Crystal & Symmetry & Case & Theory & Remark & ΔE$_{sub}$ [eV] \\
\hline
tetragonal Nb$_4$ZnSi (niobium zinc silicide) & P4/mcc & In-on-Si substitution, 1 in every 4 substituted & HSE06 hybrid DFT & - & 3.36 \\
W4Ni3 & P1 & Ti substituting for W (site 2 of 4), 1 in 16 & DFT (PBEsol) & - & -0.65 \\
orthorhombic SrSnO$_3$ & Pnma & Ba-on-Sr substitution, 1 in every 8 substituted & r2SCAN+D3(BJ)-ATM+SOC & - & 0.34 \\
MgCu2SiS4 & Pmn21 & Sr substituting for Mg, 1 in 4 & DFT (PBEsol) & - & -1.01 \\
B2 PdCu & - & Re-on-Cu substitution, 1 in every 16 substituted & r2SCAN+SOC & doubtful: it includes the strain energy of another functional's geometry & 1.20 \\
ZrRh3Zn2 & P-3m1 & Nb substituting for Zr, 1 in 6 & PET-OMat-S (machine-learned potential) & - & 0.89 \\
triclinic Cd$_3$Zn$_3$SeTe$_5$ & P1 & Ag-on-Cd substitution (site 2 of 3), 1 in every 6 substituted & HSE06 hybrid DFT & doubtful: it includes the strain energy of another functional's geometry & 1.55 \\
zinc-blende MgTe & - & Ge-on-Te substitution, 1 in every 16 substituted & r2SCAN meta-GGA & - & 4.35 \\